Q: What does one-shot HSE06 on r2SCAN+rVV10 orbitals and geometries give for a slab model of the orthorhombic Pca21 HfO2 (101) surface (free-standing, 6 cation layers) (polar axis along c, 1×2 supercell, 1 O²⁻ transferred from the negative to the positive surface per 73 Å²) (remark: not checked against measurements; the bare film is only metastable)?
A: The energy change from the bare film (per pair of charges put on the faces, negative if favorable) is -1.852 eV and the change in ionisation energy from the bare film (from the bulk band edge, mean of both faces) is 0.14 eV.

Q: What does r2SCAN+rVV10 on rescaled r2SCAN geometries give for F migration by the interstitial mechanism in ZrSi2 (space group Cmcm) (remark: not checked against measurements)?
A: The migration barrier for diffusion within the (010) plane (without zero-point energy) is 0.63 eV and the migration barrier for diffusion within the (010) plane (with zero-point energy from r2SCAN) is 0.60 eV.

Q: What does r2SCAN+rVV10 give for one Pt adatom on the Rh(111) surface biaxially compressed by 3% (remark: this method missed its lab check on metal adatoms; the slab's magnetism may be an artefact)?
A: The adsorption energy from the free atom (negative if bound) is -4.947 eV.

Task: estimate the transition-state theory on r2SCAN+rVV10 result for an individual Ag atom on the (110) surface of Cu (remark: this method missed its lab check on barriers; the prefactor is assumed, and may be tenfold off).
Answer: rate per path of exchange with a surface atom (25 °C) 68000 s⁻¹, rate per path of exchange with a surface atom (100 °C) 2.1e+06 s⁻¹, rate per path of exchange with a surface atom (250 °C) 1e+08 s⁻¹ and rate per path of exchange with a surface atom (400 °C) 8.9e+08 s⁻¹

Task: estimate the r2SCAN molecular dynamics result for the recoil ejection of H from the surface of p(2×2)-reconstructed Ge(100) slab (initially adsorbate-free, tilted dimers) with HF added at an areal density of 1.6 nm⁻² (outward normal impulse on the hydrogen atom, bound to 1 surface germanium atom and recessed 0.15 Å from the highest atom, recoil energy 3.278 eV, one trajectory in a 1.28 nm² cell at 0 K).
Answer: gain in potential energy (at 2.28 fs) 1.04 eV, gain in potential energy (at 5.35 fs) 2.32 eV, gain in potential energy (at 9.99 fs) 2.81 eV and gain in potential energy (at 16.62 fs) 3.02 eV

Q: What does rev-vdW-DF2 give for the reaction Ru(Me-amd)2(CO)2* → Ru(Me-amd)(CO)2* + Me-amd* on Ru(0001) precovered with 13.2 Al per nm² (1.59 nm² cell, Me-amd: N,N'-dimethylacetamidinate) (remark: this method missed its lab check on clean surfaces' barriers; the surface itself rearranges; the search may have missed a lower arrangement of the layer; the clean surface was searched harder than the layer; DFT didn't follow the whole path; it binds differently on the clean surface)?
A: The energy of the transition state less that on the clean surface, both relative to the gas is 2.86 eV.

Q: What does ωB97M-V//r2SCAN+rVV10 give for the reaction Zr* + 4 F* + 4 C2H6(g) → Zr vacancy + Zr(C2H5)4(g) + 4 HF(g) at a top Zr atom (originally bonded to 6 F) on ZrF4 (β polymorph), (-111) surface (1.80 nm^2 surface supercell) (remark: r2SCAN+rVV10 missed its lab check on which materials etch)?
A: The overall reaction energy per atom removed is 12.93 eV.

Q: What does HSE06 give for a vacancy–Sc defect pair (VN–ScAl) in aluminium nitride (AlN) (charge +2, spin 1/2, about Cs symmetry, nucleus: Al with 4 N at 1.88 to 1.93 Å, 5.36 Å from the atom with the most spin, mean of 2 alike)?
A: The quadrupole coupling eQVzz/h of ²⁷Al is 3.72 MHz, the field-gradient asymmetry η is 0.71, the net spin on the atom (in its Voronoi cell) is 0.004 electrons, the net s spin on the atom (in its PAW sphere) is 0.001 electrons and the net p spin on the atom (in its PAW sphere) is 0.001 electrons.

Task: estimate the TASK on r2SCAN+rVV10 geometries result for a zero-bias junction of FE ZrO2(001) (Pca2_1) with Ti-terminated TiN(111) on both sides (8 cation planes thick, rock-salt TiN strained to fit the film, abrupt single-domain model, polarization counted from cubic fluorite, with 1/2 O removed and 1/2 N added for each outermost cation at its top interface, at the bottom electrode) (remark: the same calculation in r2SCAN+rVV10 missed its lab check; a band edge is near the Fermi level in r2SCAN+rVV10, so carriers may spill into the film; electrons in the film probably pin an interface's barrier; includes any change in the interface's bonding).
Answer: change in the electron barrier on polarization switching (pointing away from the electrode minus toward it) 0.82 eV

Q: What does r2SCAN+rVV10 give for the reaction Si-O + CH3OH → Si-OCH3 + H-O of one molecule with one Si-O bond in non-crystalline silicon oxycarbide containing 9 atom % C but no H (simulation cell Si42C10O64) (bond with min. ETS among those tested) (remark: barely checked against measurements; the glass is a bond-switching model; probably about 0.2 eV too low, to judge by coupled cluster on molecules; includes the molecule's move from another atom, where it may react more easily)?
A: The activation barrier (from the molecule's lowest state beside the bond) is 0.66 eV.

Q: What does HSE06 give for substitutional S on the O site (SO) in rutile stannic oxide (charge +1, spin 1/2, about C2v symmetry, nucleus: O with 3 Sn at 2.07 to 2.08 Å, 2.9 Å from the atom with the most spin, mean of 4 alike) (remark: this charge is never the stable one)?
A: The net p spin on the atom (in its PAW sphere) is 0.019 electrons.

Task: estimate the HISS result for a Cu substitutional on B in zincblende BAs (overall spin moment 1 μB when the defect charge is -1, 0 μB when it is -2) (remark: such values missed their lab check).
Answer: relaxation energy (charge -1, from the geometry of charge -2) 0.13 eV, Huang Rhys factor (charge -1, from the geometry of charge -2) 5.2, effective phonon energy (charge -1, along the -1/-2 configuration coordinate) 24 meV, relaxation energy (charge -2, from the geometry of charge -1) 0.12 eV, Huang Rhys factor (charge -2, from the geometry of charge -1) 5.1 and effective phonon energy (charge -2, along the -1/-2 configuration coordinate) 24 meV

Task: estimate the optB88-vdW//rev-vdW-DF2 result for the reaction Ni(acac)2* → Ni(CH3C(O)CHC(CH2)O)(acac)* + H* on Ni/Si-terminated NiSi(111) precovered with 5.2 Cl per nm² (1.54 nm² cell, acac: acetylacetonate) (remark: the same calculation in rev-vdW-DF2 missed its lab check on clean surfaces' barriers; the layer rearranges into a higher form than its reference, and a lower one may exist; the search may have missed a lower arrangement of the layer; it binds differently on the clean surface).
Answer: energy of the transition state less that on the clean surface, both relative to the gas 1.91 eV

Task: estimate the HSE06 result for substitutional In on the Bi site (InBi) in orthorhombic SBT (space group Cmc21) (remark: a further charge may be stable).
Answer: highest stable charge 0.00 e

Task: estimate the r2SCAN+rVV10 result for a rutile-type GeO2(110) slab with 8.4 HCl per nm² adsorbed on its originally bare surface (1.07 nm^2 surface supercell) (remark: sensitive to the slab's thickness).
Answer: mean Bader charge before the modification (surface O bonded to 1 H of the added atoms) -1.23 e, mean Bader charge after the modification (surface O bonded to 1 H of the added atoms) -1.27 e, mean length of the intact back bonds to Ge before the modification (surface O bonded to 1 H of the added atoms) 1.787 Å and mean length of the intact back bonds to Ge after the modification (surface O bonded to 1 H of the added atoms) 1.891 Å

Task: estimate the HSE06 result for an O vacancy with added NH near the interface of SiO2 on Si0.75Ge0.25(001) strained to Si (d_int = 0.3 Å (in Si0.75Ge0.25, from interface #1)) (remark: one site in one model; not checked against measurements).
Answer: passivation reaction energy (negative if exothermic) exchanging atoms with N2 molecules and H2 molecules (Fermi level at mid-gap of Si0.75Ge0.25) -2.58 eV and passivation reaction energy (negative if exothermic) from NH3, releasing H2 (Fermi level at mid-gap of Si0.75Ge0.25) -1.47 eV

Q: What does r2SCAN give for an O atom (bonded to 2 Ga; to 1 In and 2 Ga without the defect; 1.42 Å from the defect) at an O vacancy (charge +2; the missing O was bonded to 3 Ga; nearest metals Ga at 1.9 Å, Ga at 2.2 Å, Ga at 2.8 Å, Ga at 3.0 Å and Ga at 3.3 Å) in amorphous InGaO_x (In/Ga = 1/5) (remark: not checked against measurements; a learned potential made the glass; includes a lasting rearrangement of the glass; without the cell's charged background, about 0.2 eV higher per unit of positive charge; with the core hole its sign may differ)?
A: The initial-state O 1s binding-energy shift (relative to its element's mean in the defect-free film) is -0.73 eV and the initial-state O 1s binding-energy shift (relative to the same atom without the defect) is -0.22 eV.

Task: estimate the LAK on r2SCAN geometries result for the 36 Ga atoms in amorphous In-Ga-Zn oxide (In:Ga:Zn = 2:3:1) (defect-free, quenched sample 3) (remark: such values missed their lab check; a learned potential made the glass).
Answer: mean size of the quadrupole coupling C_Q of ⁷¹Ga (over all) 15.0 MHz, mean size of the quadrupole coupling C_Q of ⁷¹Ga (over the 22 bonded to 4 O) 16.1 MHz and mean size of the quadrupole coupling C_Q of ⁷¹Ga (over the 14 bonded to 5 O) 13.3 MHz

Task: estimate the LAK on r2SCAN geometries result for a Ga atom (bonded to 4 O; 3.87 Å from the defect) at an O vacancy (charge 0; the missing O was bonded to 1 In, 1 Ga and 1 Zn; nearest metals In at 1.8 Å, Ga at 2.5 Å, Zn at 2.6 Å, Zn at 2.7 Å and In at 3.3 Å) in amorphous oxide with a metal composition of In:Ga:Zn = 3:2:1 (remark: such values missed their lab check; a learned potential made the glass; it may ionize in a larger cell).
Answer: quadrupole coupling C_Q of ⁷¹Ga 10.4 MHz

Task: estimate the r2SCAN+rVV10 result for the TiN/Al0.67Sc0.33N/TiN stack in short circuit ((0001)-oriented wurtzite film, Ti-terminated (111) electrodes) (8 cation planes thick, ordered alloy with zigzag chains of the rarer cation, rock-salt TiN strained to fit the film, abrupt single-domain model, with Al in place of all the outermost cations at its top interface, polarized toward the top interface, planes counted from the interface that the polarization points away from) (remark: not checked against measurements; the electrode is strained by up to 5.6%).
Answer: mean cation Bader charge in cation plane 7 2.22 e and mean cation Bader charge in cation plane 8 1.79 e

Q: What does TASK on r2SCAN+rVV10 geometries give for a shorted capacitor of polar (Pca21) Hf0.5Zr0.5O2 (001) between Ti-ended TiN(111) electrodes (8 cation planes thick, ordered alloy, rock-salt TiN strained to fit the film, abrupt single-domain model, polarization counted from cubic fluorite, with 1/6 O removed for each outermost cation at its top interface) (remark: not checked against measurements; a band edge is near the Fermi level in r2SCAN+rVV10, so carriers may spill into the film; electrons in the film probably pin an interface's barrier)?
A: The difference between the polarities in the two interfaces' mean electron barrier (polarized up minus down) is -0.12 eV.

Task: estimate the RPBE result for Si diffusion along the coincidence interface of Mo(110) with Ta-terminated WC-type TaN(0001) (matched at 15:14 surface cells, rotated by 0.4°, TaN strained by 1.4% and -0.7%) (remark: the same calculation in r2SCAN missed its lab check; an idealized interface).
Answer: energy of the substitutional Si above the most stable state of Si there 0.00 eV, energy of the pair of substitutional Si and a vacancy on Mo sites above the most stable state of Si there 2.48 eV and energy of the Si interstitial or interstitialcy above the most stable state of Si there 2.77 eV

Q: What does harmonic transition-state theory on r2SCAN+rVV10//rev-vdW-DF2 give for the reaction AlH3(N(CH3)3)* → AlH2(N(CH3)3)* + H* on Al/Sc-terminated Al3Sc(111) precovered with 3.4 N(CH3)2 per nm² (cell cross-section 1.16 nm^2) (remark: the same calculation in rev-vdW-DF2 missed its lab check on clean surfaces' barriers; the layer rearranges into a higher form than its reference, and a lower one may exist; may be too fast, as any rise to the separated fragments isn't counted)?
A: The log10 of the reaction probability per collision from the gas (300 °C, if the layer doesn't block it) is -0.4.

Task: estimate the r2SCAN result for interstitial N near the interface of SiO2 on Si3N4 (1.2 Å into the amorphous SiO2 from interface 1, bonded to 1 N at charge +3, bonded to 3 Si at charge -3) (remark: one site in one model; the defect moves or rebonds away from this site; its depth differs with its charge; the same calculation in HSE06 missed its lab check).
Answer: effective correlation energy U (charge 0) 0.79 eV

Q: What does HSE06 give for a C atom (bonded to 4 Si at 1.81 to 1.90 Å; 2.6 Å from the defect's centre; 4.0 Å into the 4H-SiC from the interface at the Si face (0001) of 4H-SiC) at interstitial H (charge +1; 2.0 Å into the 4H-SiC from the interface at the Si face (0001) of 4H-SiC) in a stack of nitrided SiO2 layer on the basal faces of 4H-SiC (remark: one small model of the interface)?
A: The intrinsic-atomic-orbital (IAO) charge of C (ground state) is -1.09 e.

Task: estimate the transition-state theory on r2SCAN+rVV10 result for one triplet O2 molecule in a-MgAl2O4 (at one cell's bottleneck, in a ring of 5 Al and 5 O atoms, centred 1.21 Å from the nearest atom of the undisturbed glass, closest contact O to Al 2.15 Å) (remark: not checked against measurements; a learned potential made the glass; bonds of the glass change; the search can miss sites where the gas takes an electron or reacts; for the intact gas, which may also react with the glass; the gas is partly an ion, which semilocal DFT favours; a lower path may be missing; uncertain by an order of magnitude or more; a real film may be far more permeable).
Answer: log10 of the permeability in mol/(m s Pa) (that cell's, dilute gas, 25 °C) -67.9, log10 of the permeability in mol/(m s Pa) (that cell's, dilute gas, 200 °C) -48.6 and log10 of the permeability in mol/(m s Pa) (that cell's, dilute gas, 400 °C) -38.8

Task: estimate the PBEsol on HSE06 geometries result for a Ti–Ga defect pair (TiZr–GaZr) in m-zirconium oxide (defect charge 0, electron spin 1/2, point symmetry ~C1) (remark: a lower, rearranged state exists).
Answer: net spin on all the Ga atoms 0.00 electrons, net spin on all the O atoms 1.04 electrons, net spin on all the Ti atoms -0.03 electrons and net spin on all the Zr atoms -0.01 electrons

Task: estimate the r2SCAN result for Re on Al's site in CuAl2 (space group I4/mcm) (remark: not checked against measurements).
Answer: solution energy (against bulk Re and bulk Al) 0.94 eV

Q: What does HSE06 give for substitutional Nb on the Si site (NbSi) in zircon-type hafnium orthosilicate (remark: a further charge may be stable; this method missed its lab check)?
A: The highest stable charge is 1 e.

Task: estimate the harmonic transition-state theory on rev-vdW-DF2 result for the dissociation of adsorbed SiH2F2 into adsorbed SiHF2 and H on Ir(100) (remark: this method missed its lab check on barriers; it probably has a faster way to split; no saddle, as the path falls straight to the products; a reactant or product has no intact minimum).
Answer: log10 of the backward rate constant in s⁻¹ (300 °C, per site at unit coverages) -2.4

Q: What does r2SCAN+rVV10 give for the ligand transfer F* + AlCl(CH3)2 → Cl* + AlF(CH3)2, which hands Cl to the added Zn atom (originally bonded to 5 F) on ZnF2(110) plus one ZnF2 unit (1.65 nm^2 surface supercell) (remark: the product has a lower form)?
A: The zero-point correction to the reaction energy (from the separated reactants to the separated products) is -0.02 eV.

Task: estimate the RPBE//r2SCAN+rVV10 result for the reaction GeH3SiH3(g) + H* → GeH3* + SiH4(g) (exchange with a surface group; the molecule's Ge atom gives one of its own H atoms to the leaving group, and takes the surface's) at a surface Si atom on H-covered Si(110) (1.25 nm² cell) (remark: not checked against measurements; the saddle covers only part of the step).
Answer: activation barrier (from the adsorbed state) 1.51 eV, transition-state energy (relative to the separated reactants) 1.63 eV, reverse barrier (from the adsorbed products) 1.45 eV and overall barrier (largest rise from any state to a later one, desorption included) 1.63 eV